Calculated properties

FeCo10Ni (space group Pmm2) (at a pressure of 15 GPa) was studied in PET-OMat-S (machine-learned potential), where its mean atomic volume equals 9.7 Å^3/atom.
Within GGA-PBEsol, Hf5CrMn6 (space group Immm) (remark: doubtful) is found to have a mean atomic volume of 14.6 Å^3/atom.
Y3CoC4 (space group C2/m) was studied in GGA-PBEsol, where its B0 equals 126 GPa.
Fe5BGe2 (space group I4/mcm) (+1% isotropic strain within the (100) plane) was studied in r²SCAN, where its mean atomic volume equals 11.5 Å^3/atom.
Sc2HfO (space group P63/mmc) was studied in OFR2, where its formation energy per atom equals -1.53 eV/atom.
Within PET-OMat-S (machine-learned potential), YPt2Ge2 (space group P4/nmm) (remark: doubtful: it relaxed to a cell whose proportions differ from the given one's by over 8%; without LO-TO splitting) is found to have a top zone-centre optical mode of 255 cm-1.
BaMn2Pb2 (space group I4/mmm) was studied in WC, where its calculated energy gap equals 0.00 eV.
Fe2Ga2O5 (space group P-3m1) (opposite spins on successive (11-20) layers) was studied in LDA (remark: doubtful: it includes the strain energy of another functional's geometry), where its energy difference E − E(FM start) equals 163.8 meV per Fe atom.
CdZn2SSe2 (space group Imm2) was studied in LAK (remark: doubtful: it includes the strain energy of another functional's geometry), where its formation energy per atom equals -0.92 eV/atom.
Within r²SCAN, SrAg2GeS2Se2 (space group P1) (P1 ordering, 50% unlike pairs) is found to have a calculated energy gap of 0.55 eV.
Ga3NBi2 (space group P4/mmm) was studied in HSE06, where its formation energy per atom equals 0.64 eV/atom.
Within r²SCAN, VNi3 (space group P63/mmc) (on the lattice of VCu3) is found to have a magnetization M of 0.00 Bohr magnetons per atom.
Within GGA-PBEsol, Fe3B2 (space group P4/mbm) (at a pressure of 3 GPa) is found to have a mean atomic volume of 8.3 Å^3/atom.
PdCo2B (space group Cmcm) was studied in GGA-PBEsol, where its formation energy per atom equals -0.16 eV/atom.
gold (+1.5% isotropic strain within the (111) plane) was studied in HSEsol, where its DOS near EF (about ±0.2 eV) equals 0.232 states/eV per atom and its mean Fermi speed equals 16.50 10⁵ m/s.
Within r²SCAN, silver gallium disulfide (space group P3m1) is found to have a B0 of 82 GPa. When AgGaS2 (I-42d) is measured, the bulk modulus is 66.8 GPa.
Within optB88-vdW, Pb2ZrO2Se2 (space group I4/mmm) is found to have an effective mass of electrons of 0.31 m_0.
Within MACE-MPA-0+D3(BJ) (machine-learned potential), LuHf2NbO8 (space group I-4m2) is found to have a lowest ω_opt(Γ) (< 0 if imaginary) of -117.0 cm-1.
TaRu2Al5 (space group I4/mmm) was studied in AM05 (remark: doubtful: it includes the strain energy of another functional's geometry), where its formation energy per atom equals -0.40 eV/atom.
Within r2SCAN+rVV10, Ge8Bi2AsP3 (space group Pm) is found to have a DOS near EF (about ±0.4 eV) of 0.341 states/eV per atom.
2H-carborundum (wurtzite-type initial configuration) was studied in GGA-PBEsol, where its static relative permittivity equals 10.7. Experiment gives SiC (4H, P63mc) a static permittivity of 9.7 (300 K).
Within GGA-PBEsol, Mn2Fe3Pt3 (space group R-3m) (using the Mn2Fe3Co3 cell parameters) is found to have a DOS near EF (about ±0.2 eV) of 1.097 states/eV per atom, a spin polarization ratio near the Fermi energy of 2.20 % and a maximum site-projected spin moment of 1.444 μ_B.
SiCl3 (space group R-3) (at a pressure of 1 GPa) was studied in HSEsol, where its calculated min. direct gap equals 6.391 eV and its median of the optical transition energies equals 10.99 eV.
LaSn2BiO6 (space group R-3) (+1.5% uniaxial strain along [11-20]) was studied in r²SCAN, where its calculated energy gap equals 1.48 eV.
Within EAM (force field), CoCu4 (space group P42/m) is found to have a C44 of 83.48 GPa, a Poisson's ratio (Hill) of 0.321, a polycrystalline longitudinal sound velocity of 4.784 km/s, a S-wave velocity of the polycrystalline material of 2.459 km/s and a Debye temperature (elastic) of 361.2 K.
krypton (space group Fm-3m) was studied in HSE06+D3, where its calculated min. direct gap equals 8.651 eV and its structural energy difference ΔE relative to the hcp phase equals 0.06 meV/atom. Measurements on Kr (solid, Fm-3m) find a band gap of 11.6 eV (single crystal).
Within SCAN, HfZr2Mn3 (space group P-3m1) (without spin polarization) (remark: doubtful: the average over energy may be far from the value at the Fermi level itself, and can even change the other way) is found to have a DOS near EF (about ±0.4 eV) of 1.426 states/eV per atom.
Within GGA-PBEsol, Mo5Cr (space group C2/m) (-1% [010] uniaxial strain) is found to have a mean atomic volume of 14.6 Å^3/atom.
WPd3Cu2 (space group P4/mmm) (under biaxial strain of +2% in the (001) plane, other dimensions fixed) was studied in GGA-PBEsol, where its DOS near EF (about ±0.2 eV) equals 0.578 states/eV per atom, its strain energy per atom equals 14.80 meV/atom and its average of the two in-plane principal stresses (tension taken as positive) equals 8.177 GPa.
InGa2Al2P5 (space group C2221) was studied in GGA-PBEsol (remark: doubtful: it relaxed to a cell whose proportions differ from the given one's by over 8%), where its mean atomic volume equals 21.2 Å^3/atom.
SrAg2Pb2 (space group P4/nmm) was studied in HSE06 (remark: without LO-TO splitting), where its top zone-centre optical mode equals 142 cm-1.
Within HSE06, scheelite-type zirconium orthogermanate (remark: doubtful) is found to have a directionally averaged hole effective mass (harmonic mean) of 1.435 m_0.